Crystal; Space group; System; Method; Remark; Result
ordered GeS0.5Se0.25Te0.25; Pm, no. 6; -; rev-vdW-DF2; -; reciprocal of the direction-averaged inverse hole effective mass 0.290 mₑ
AgBiCl6Cs2 double perovskite; Fm-3m, no. 225; -3.6% biaxial strain in the (111) plane, other dimensions held; GLLB-SC; -; reciprocal of the direction-averaged inverse hole effective mass 0.419 mₑ
GeSi2; P-3m1, no. 164; +1% biaxial strain in the (0001) plane; PBEsol; -; "reciprocal of the direction-averaged inverse hole effective mass 0.215 mₑ; E_strained − E_unstrained 2.523 meV atom⁻¹; avg. in-plane stress (+ = tension) 1.973 GPa"
Zn2ZrTiO6; C2/m; +1% biaxial strain in the (001) plane; PBE; doubtful; reciprocal of the direction-averaged inverse hole effective mass 0.870 mₑ
As2In3P; Pmm2, no. 25; -; r2SCAN+D3(BJ); -; reciprocal of the direction-averaged inverse hole effective mass 0.077 mₑ
HgZnS2; P63mc; -; r2SCAN; -; reciprocal of the direction-averaged inverse hole effective mass 0.292 mₑ
NaLiMg2F6; Amm2; -; r2SCAN; -; reciprocal of the direction-averaged inverse hole effective mass 2.307 mₑ
Mg3GaAlO6; R3m; +1% uniaxial strain along [0001]; r2SCAN; doubtful; reciprocal of the direction-averaged inverse hole effective mass 2.933 mₑ
In2GeHfO7; Cm; -; LDA; doubtful; reciprocal of the direction-averaged inverse hole effective mass 2.963 mₑ
In2GaAlS6; P-6m2; -; PW91; -; reciprocal of the direction-averaged inverse hole effective mass 0.824 mₑ
InGaAlN3; Cm; -; r2SCAN; doubtful; reciprocal of the direction-averaged inverse hole effective mass 0.465 mₑ
ordered In0.5GaAl0.5O3; R3, no. 146; -3% uniaxial strain along [0001]; r2SCAN; -; reciprocal of the direction-averaged inverse hole effective mass 1.764 mₑ
Sc2InGaS6; Cm; +2% biaxial strain in the (001) plane; r2SCAN+rVV10; -; reciprocal of the direction-averaged inverse hole effective mass 0.815 mₑ
InAl3N4; P3m1; -; PBEsol; -; reciprocal of the direction-averaged inverse hole effective mass 0.783 mₑ
Bi2O8Sr3; R-3m, no. 166; on the lattice of Sr3V2O8; PBEsol; -; reciprocal of the direction-averaged inverse hole effective mass 0.519 mₑ
CdNb2S7Zn; C2, no. 5; -; PBEsol; -; reciprocal of the direction-averaged inverse hole effective mass 0.482 mₑ
MgZnZr4O10; Amm2; -; PBEsol; -; reciprocal of the direction-averaged inverse hole effective mass 3.160 mₑ
CaCdF4; P4/mmm, no. 123; +1.6% biaxial strain in the (100) plane; PBEsol; -; "reciprocal of the direction-averaged inverse hole effective mass 1.957 mₑ; E_strained − E_unstrained 2.371 meV atom⁻¹; avg. in-plane stress (+ = tension) 2.159 GPa"
ordered W0.5Mo0.5S0.75Se1.25; P3m1, no. 156; -3% biaxial strain in the (0001) plane, other dimensions held; GLLB-SC; -; reciprocal of the direction-averaged inverse hole effective mass 1.293 mₑ
ordered Cd0.75Mg0.25S0.5Se0.5; Cmm2, no. 35; -; r2SCAN; -; "reciprocal of the direction-averaged inverse hole effective mass 0.398 mₑ; VRH shear modulus G 16.72 GPa; Hill-averaged Young's modulus 45.58 GPa; Poisson's ratio (Voigt–Reuss–Hill average) 0.363; aggregate compressional wave velocity V_P 4.109 km/s"
Hf3N2O3; Cmcm, no. 63; +0.75% uniaxial strain along [001]; r2SCAN; -; "reciprocal of the direction-averaged inverse hole effective mass 0.977 mₑ; E_strained − E_unstrained 0.625 meV atom⁻¹; uniaxial tensile stress (negative in compression) 2.096 GPa"
anhydrite (CaO4S); Cmcm, no. 63; -0.5% biaxial strain in the (100) plane; optB88-vdW; -; "reciprocal of the direction-averaged inverse hole effective mass 3.211 mₑ; E_strained − E_unstrained 0.368 meV atom⁻¹; avg. in-plane stress (+ = tension) -0.941 GPa"
Mo2SeTe3; P3m1; -; LDA; -; reciprocal of the direction-averaged inverse hole effective mass 1.381 mₑ
O6PbSr2Zr; Fm-3m, no. 225; -; PBEsol; doubtful; reciprocal of the direction-averaged inverse hole effective mass 1.252 mₑ